DFT results

formula & space group & case & method & remark & highest Γ-point phonon frequency [1/cm] \\
\hline
Co2CuTi3 & P4/mmm & - & GGA-PBEsol & without LO-TO splitting & 288 \\
HfZr3Ga2 & Fmm2 & - & GGA-PBEsol & without LO-TO splitting & 241 \\
CdIn2O6Si & R3 & - & GGA-PBEsol & without LO-TO splitting & 679 \\
IrNi2Ru3 & P3m1 & - & r²SCAN & without LO-TO splitting & 274 \\
CH4 & I-43m & at 0.5 GPa & rVV10 & without LO-TO splitting & 3074 \\
GaInPSb & P3m1 & shear strain of +6.75% between the [0001] and [1-100] directions & PBEsol+D3 & without LO-TO splitting & 334 \\
AlIn3Se4 & Pm-3m & at the lattice parameters of AlIn3Te4 & GGA-PBEsol & without LO-TO splitting & 110 \\
Al3Cu2La & P6/mmm & - & HSE12s & without LO-TO splitting & 397 \\
Re4S5Se3 & P3m1 & - & r²SCAN+D3(BJ) & without LO-TO splitting & 385 \\
half-Heusler AuBiCa & - & - & HSE & without LO-TO splitting & 175 \\
AlCa2Ga & Cmcm & - & PET-OMAD-S (machine-learned potential) & without LO-TO splitting & 317 \\
Ga2MgTi & P4/mmm & +0.8% [001] uniaxial strain & r²SCAN & without LO-TO splitting & 328 \\